{"formula": "NbSb2(001) surface", "sg": "C2/m", "case": "Sb termination above Nb", "xc": "r2SCAN", "tensile surface stress averaged over directions [N/m]": 2.6}
{"formula": "Y3Ga5", "sg": "Pnma", "case": "(110) surface, ending in Ga over half a plane of Ga, Ga and YGa", "xc": "r2SCAN", "tensile surface stress averaged over directions [N/m]": 1.0}
{"formula": "hcp Al", "sg": "P63/mmc", "case": "(0001) surface, ending in Al over Al", "xc": "r2SCAN", "tensile surface stress averaged over directions [N/m]": 1.7}
{"formula": "ZrPt3Al2(10-10) surface", "sg": "P6_3/mmc", "case": "PtAl termination above ZrPt", "xc": "r2SCAN", "tensile surface stress averaged over directions [N/m]": 2.4}
{"formula": "Zr3C2O(001) surface", "sg": "C2/m", "case": "a half layer of CO2 termination above 3 Zr", "xc": "r2SCAN", "tensile surface stress averaged over directions [N/m]": -0.6}
{"formula": "AsS2(-111) surface", "sg": "P-1", "case": "AsS termination above S", "xc": "r2SCAN+rVV10", "tensile surface stress averaged over directions [N/m]": 0.0}
{"formula": "Fe2Al(0001) surface", "sg": "P-3m1", "case": "a half layer of Al termination above Fe", "xc": "r2SCAN", "tensile surface stress averaged over directions [N/m]": 0.7}
{"formula": "SrIr", "sg": "Cmcm", "case": "(110) surface, ending in Sr over Ir", "xc": "r2SCAN", "tensile surface stress averaged over directions [N/m]": 1.6}
{"formula": "DyCu4Au(100) surface", "sg": "F-43m", "case": "a half layer of Au termination above 2 Cu", "xc": "r2SCAN", "tensile surface stress averaged over directions [N/m]": 0.8}
{"formula": "Nb5Cu4Si4", "sg": "I4/m", "case": "(100) surface, ending in half a plane of Si over Nb", "xc": "r2SCAN", "tensile surface stress averaged over directions [N/m]": 2.5}
{"formula": "In2SnBi2(113) surface", "sg": "C2/m", "case": "SnBi termination above In", "xc": "r2SCAN+rVV10", "tensile surface stress averaged over directions [N/m]": 0.6}
{"formula": "C15 LaIr2(110) surface", "case": "a half layer of Ir termination above LaIr", "xc": "r2SCAN", "tensile surface stress averaged over directions [N/m]": 1.8}
{"formula": "Th2FeB10(010) surface", "sg": "Pbam", "case": "B termination above B and Th", "xc": "r2SCAN", "tensile surface stress averaged over directions [N/m]": 2.0}
{"formula": "BaTeO4(10-2) surface", "sg": "P2_1/c", "case": "BaO termination above O", "xc": "r2SCAN", "tensile surface stress averaged over directions [N/m]": 0.5}
{"formula": "Ca3PtSi3(010) surface", "sg": "C2/m", "case": "Ca3PtSi3 termination above Ca3PtSi3", "xc": "r2SCAN", "tensile surface stress averaged over directions [N/m]": 0.9}
{"formula": "Gd3Zn11(011) surface", "sg": "Immm", "case": "a half layer of Zn termination above Zn and Zn", "xc": "r2SCAN", "tensile surface stress averaged over directions [N/m]": 0.7}